Simulation summary

compound & space group & functional & result \\
\hline
Al$_2$Mn$_2$Ni & I4/mmm & r2SCAN & volume per atom 12.7 Å³ per atom \\
BaSrTh2O6 & R3 & r2SCAN & formation enthalpy -3.61 eV atom⁻¹ \\